Calculated properties

Crystal, Symmetry, Case, Theory, Remark, Result
germanium (100)-(2×1) surface with one OH group and one hydrogen atom per dimer and the groups lined up on one side of the row, -, "band of the bend of GeH bonded to three Ge (6 modes per cell) at the reacting site before the step O-H* + HfCl4 → O-HfCl3* + HCl, 1.3 nm² cell", DFT-PBEsol, -, intensity-weighted ⟨ν̃_harm⟩ 519 1/cm
indium gallium zinc oxide, #10, "interstitial hydrogen atom complexed with the oxygen self-interstitial, Ga and Zn ordered in rows, charge -1, C1 but nearly Cs symmetry, local vibrational mode: the highest of 4 found about its light atoms, mainly a stretch of O-H", HSE06 at r2SCAN's lattice, "the defect has a further local mode, which wasn't calculated", vibrational frequency in the harmonic approximation 3849 1/cm
bare ruthenium (0001) substrate, -, "band of the symmetric Ru-F stretch of F bonded to three Ru (one mode per cell) at the reacting site before the step F* + H* → HF (earlier: HF dissociates at a bond to H), 1.0 nm² cell", rev-vdW-DF2, such values missed their lab check in r2SCAN+rVV10, vibrational frequency in the harmonic approximation 367 1/cm
h-boron nitride, -, "nitrogen vacancy complexed with an interstitial hydrogen atom, at the measured lattice, charge 0, Cs symmetry, local vibrational mode: the only one, mainly a stretch of B-H", DFT-PBEsol, -, vibrational frequency in the harmonic approximation 2548 1/cm
wurtzite GaN, P63mc, "Li on Ga's site, charge 0, Cs but nearly C3v symmetry, local vibrational mode: the 2nd highest of 5, mainly a stretch of N-Li, in a phonon gap", DFT-r2SCAN, "its lab check passed, but had no case like this", vibrational frequency in the harmonic approximation 448 1/cm; ω_harm (⁶Li substituted for ⁷Li at the defect Li) 456 1/cm; ν̃_harm (¹⁴N → ¹⁵N at an N 2.10 Å from the defect Li) 440 1/cm
"hydroxylated α-Al2O3(0001), with 15.3 bridging OH per nm²", -, "band of the O-H stretch of weakly hydrogen-bonded OH bonded to two Al and Mo (one mode per cell) at the reacting site after the step O-H* + O-MoF5* → (O)2MoF4* + HF (earlier: MoF6 binds at O-H and loses F as HF), 1.4 nm² cell", rev-vdW-DF2, such values missed their lab check in r2SCAN+rVV10; the product may have lower forms, vibrational frequency in the harmonic approximation 3629 1/cm
gaseous WO2Cl⁺, -, "singlet, cation of: chlorodioxotungsten", ωB97X-D3(BJ), -, "harmonic frequency ω_1 (of 6 modes, lowest first) 217 1/cm; harmonic frequency ω_2 (of 6 modes, lowest first) 223 1/cm; harmonic frequency ω_3 (of 6 modes, lowest first) 388 1/cm; harmonic frequency ω_4 (of 6 modes, lowest first) 488 1/cm; harmonic frequency ω_5 (of 6 modes, lowest first) 1078 1/cm; harmonic frequency ω_6 (of 6 modes, lowest first) 1134 1/cm"
AlN(10-10) surface with each top-layer Al capped by one NH2 and each top-layer N by one H, -, "band of the rock of CH3 bonded to C (mixed with the C-C stretch of CH3 bonded to C; N-C stretch of CH2 bonded to C and N; the 2nd highest in wavenumber of 3 such; 3 modes per cell) at the reacting site after the step N-H* + Hf(NEtMe)4 → N-Hf(NEtMe)3* + HNEtMe, 0.9 nm² cell", r2SCAN+rVV10, noisy force constants; the product may have lower forms, intensity-weighted ⟨ν̃_harm⟩ 886 1/cm; ω_harm (D in place of H) 729 1/cm
molybdenite (moly disulfide), #194, "carbon on the sulfur site, 2H polytype, at the measured lattice, charge 0, C3v symmetry, local vibrational mode: the 2nd highest of 2", DFT-PBEsol, -, vibrational frequency in the harmonic approximation 596 1/cm
alpha-quartz silicon(IV) oxide, #154, "carbon on the silicon site complexed with carbon on the silicon site, charge +1, C1 symmetry, local vibrational mode: the highest of 5, mainly a stretch of O-C", PBEsol at r2SCAN's lattice, "its lab check passed, but had no case like this", vibrational frequency in the harmonic approximation 1723 1/cm
gaseous InBr3⁻, -, "doublet, anion of: indium tribromide", ωB97X-D3(BJ), -, "harmonic frequency ω_1 (of 6 modes, lowest first) 53 1/cm; harmonic frequency ω_2 (of 6 modes, lowest first) 54 1/cm; harmonic frequency ω_3 (of 6 modes, lowest first) 75 1/cm; harmonic frequency ω_4 (of 6 modes, lowest first) 198 1/cm; harmonic frequency ω_5 (of 6 modes, lowest first) 218 1/cm; harmonic frequency ω_6 (of 6 modes, lowest first) 218 1/cm"
otherwise H-terminated Si(111), -, "band of the bend of SiH bonded to three Si (6 modes per cell) at the reacting site after the step SiH2Cl2(g) → SiHCl2* + H* (at two neighbouring top atoms (bare Si and bare Si)), 1.2 nm² cell", rev-vdW-DF2, the product may have lower forms, intensity-weighted ⟨ν̃_harm⟩ 605 1/cm
beta-gallium sesquioxide, -, "carbon on the oxygen site complexed with magnesium on the gallium site, charge +2, at a 6-fold site of Ga and a 3-fold site of O, C1 symmetry, local vibrational mode: the 2nd highest of 2, mainly a stretch of O-C", PBEsol at r2SCAN's lattice, "its lab check passed, but had no case like this", vibrational frequency in the harmonic approximation 995 1/cm
hydroxylated m-HfO2(-111) (2.3 terminal OH and 2.3 μ-OH per nm²), -, "band of the O-H stretch of OH bonded to Hf (one mode per cell) at the reacting site before the step O-H* + HfCl4 → O-HfCl3* + HCl, 1.3 nm² cell", DFT-PBEsol, such values missed their lab check in r2SCAN+rVV10, vibrational frequency in the harmonic approximation 3703 1/cm
hafnium zirconate, #7, "yttrium on the zirconium site complexed with an interstitial hydrogen atom, polar orthorhombic phase, Hf and Zr in alternate (001) planes, charge -2, C1 symmetry, local vibrational mode: the highest of 3", PBEsol at r2SCAN's lattice, -, "harmonic vibrational frequency (96-site supercell, single k-point) 1405 1/cm"
monoclinic zirconium(IV) oxide, -, "silicon on the zirconium site complexed with an interstitial hydrogen atom, charge -1, C1 symmetry, local vibrational mode: the 3rd highest of 6", HSE06 at r2SCAN's lattice, "its lab check passed, but had no case like this", vibrational frequency in the harmonic approximation 936 1/cm
"Si0.5Ge0.5(100), with OH on each dimer's Si and H on its Ge, on alternate sides of the row", -, "band of the Ge-H stretch of GeH bonded to two Ge and Si (mixed with the Ge-H stretch of GeH bonded to Ge and two Si; one mode per cell), 1.2 nm² cell", r2SCAN+rVV10, one random arrangement of the alloy, vibrational frequency in the harmonic approximation 2050 1/cm; 0→1 transition wavenumber (Morse oscillator estimate) 1969 1/cm; ω_harm (D in place of H) 1460 1/cm
gaseous PtF3⁺, -, "triplet, cation of: platinum trifluoride", ωB97X-D3(BJ), a ground state's spin is unsure, "harmonic frequency ω_1 (of 6 modes, lowest first) 177 1/cm; harmonic frequency ω_2 (of 6 modes, lowest first) 190 1/cm; harmonic frequency ω_3 (of 6 modes, lowest first) 215 1/cm; harmonic frequency ω_4 (of 6 modes, lowest first) 704 1/cm; harmonic frequency ω_5 (of 6 modes, lowest first) 781 1/cm; harmonic frequency ω_6 (of 6 modes, lowest first) 811 1/cm"
gaseous GaCl2Br, -, name: bromodichlorogallium, ωB97X-D3(BJ), -, "harmonic frequency ω_1 (of 6 modes, lowest first) 103 1/cm; harmonic frequency ω_2 (of 6 modes, lowest first) 120 1/cm; harmonic frequency ω_3 (of 6 modes, lowest first) 134 1/cm; harmonic frequency ω_4 (of 6 modes, lowest first) 309 1/cm; harmonic frequency ω_5 (of 6 modes, lowest first) 442 1/cm; harmonic frequency ω_6 (of 6 modes, lowest first) 479 1/cm"
gaseous FeI3⁻, -, "quintet, anion of: iron triiodide", ωB97X-D3(BJ), -, "harmonic frequency ω_1 (of 6 modes, lowest first) 45 1/cm; harmonic frequency ω_2 (of 6 modes, lowest first) 46 1/cm; harmonic frequency ω_3 (of 6 modes, lowest first) 82 1/cm; harmonic frequency ω_4 (of 6 modes, lowest first) 137 1/cm; harmonic frequency ω_5 (of 6 modes, lowest first) 268 1/cm; harmonic frequency ω_6 (of 6 modes, lowest first) 269 1/cm"
beta-trisilicon tetranitride, #176, "aluminum on the silicon site complexed with antisite silicon on the nitrogen sublattice, charge +2, C1 symmetry, local vibrational mode: the 3rd highest of 3, mostly of atoms other than the defect's Al, in a phonon gap", DFT-r2SCAN, "its lab check passed, but had no case like this; may lie within the host's longitudinal optical band", vibrational frequency in the harmonic approximation 775 1/cm
4H-carborundum, -, "chlorine on the carbon site complexed with an interstitial oxygen atom, 4H polytype, charge -1, Cs symmetry, local vibrational mode: the only one found about its light atoms", PBEsol at r2SCAN's lattice, further local modes may be missing, vibrational frequency in the harmonic approximation 1016 1/cm
gaseous CFClBr⁺, -, "singlet, cation of: bromochlorofluoromethyl radical", ωB97X-D3(BJ), -, "harmonic frequency ω_1 (of 6 modes, lowest first) 272 1/cm; harmonic frequency ω_2 (of 6 modes, lowest first) 393 1/cm; harmonic frequency ω_3 (of 6 modes, lowest first) 571 1/cm; harmonic frequency ω_4 (of 6 modes, lowest first) 593 1/cm; harmonic frequency ω_5 (of 6 modes, lowest first) 1120 1/cm; harmonic frequency ω_6 (of 6 modes, lowest first) 1395 1/cm"
gaseous HfOF⁻, -, "singlet, anion of: fluorooxohafnium", ωB97X-D3(BJ), -, "harmonic frequency ω_1 (of 3 modes, lowest first) 183 1/cm; harmonic frequency ω_2 (of 3 modes, lowest first) 545 1/cm; harmonic frequency ω_3 (of 3 modes, lowest first) 899 1/cm"
gaseous Os(OH), -, name: hydroxoosmium, ωB97X-D3(BJ), -, "harmonic frequency ω_1 (of 3 modes, lowest first) 727 1/cm; harmonic frequency ω_2 (of 3 modes, lowest first) 749 1/cm; harmonic frequency ω_3 (of 3 modes, lowest first) 3814 1/cm"
periclase (magnesium monoxide), -, "boron on the magnesium site complexed with sodium on the magnesium site, charge 0, Cs symmetry, local vibrational mode: the 2nd highest of 4", DFT-r2SCAN, "its lab check passed, but had no case like this", vibrational frequency in the harmonic approximation 1093 1/cm; mode wavenumber in the harmonic approximation (defect B as B-10 rather than B-11) 1132 1/cm
gaseous SbF2⁻, -, "singlet, anion of: antimony difluoride", ωB97X-D3(BJ), -, "harmonic frequency ω_1 (of 3 modes, lowest first) 184 1/cm; harmonic frequency ω_2 (of 3 modes, lowest first) 502 1/cm; harmonic frequency ω_3 (of 3 modes, lowest first) 524 1/cm"
gaseous ReOF⁻, -, "doublet, anion of: fluorooxorhenium", ωB97X-D3(BJ), -, "harmonic frequency ω_1 (of 4 modes, lowest first) 86 1/cm; harmonic frequency ω_2 (of 4 modes, lowest first) 89 1/cm; harmonic frequency ω_3 (of 4 modes, lowest first) 586 1/cm; harmonic frequency ω_4 (of 4 modes, lowest first) 1037 1/cm"
hydroxyl-bearing (111) face of In2O3 (bixbyite structure) with 3.4 OH per nm² in bridging sites, -, "band of the bend of OH bonded to two In (3 modes per cell), 1.8 nm² cell", r2SCAN+rVV10, such values missed their lab check in r2SCAN+rVV10, intensity-weighted ⟨ν̃_harm⟩ 757 1/cm; ω_harm (D in place of H) 567 1/cm
gaseous GeBr3⁺, -, "singlet, cation of: tribromogermyl radical", ωB97X-D3(BJ), -, "harmonic frequency ω_1 (of 6 modes, lowest first) 94 1/cm; harmonic frequency ω_2 (of 6 modes, lowest first) 95 1/cm; harmonic frequency ω_3 (of 6 modes, lowest first) 122 1/cm; harmonic frequency ω_4 (of 6 modes, lowest first) 270 1/cm; harmonic frequency ω_5 (of 6 modes, lowest first) 422 1/cm; harmonic frequency ω_6 (of 6 modes, lowest first) 423 1/cm"
gaseous N2O⁺, -, "doublet, cation of: nitrous oxide", ωB97X-D3(BJ), -, "harmonic frequency ω_1 (of 4 modes, lowest first) 449 1/cm; harmonic frequency ω_2 (of 4 modes, lowest first) 540 1/cm; harmonic frequency ω_3 (of 4 modes, lowest first) 1178 1/cm; harmonic frequency ω_4 (of 4 modes, lowest first) 1903 1/cm"